Computed values

CoY8Zn2 [No. 12] by r2SCAN -> N(EF) 0.51 per eV per atom
Mn5Ru6Si [Immm] by r2SCAN -> N(EF) 0.58 per eV per atom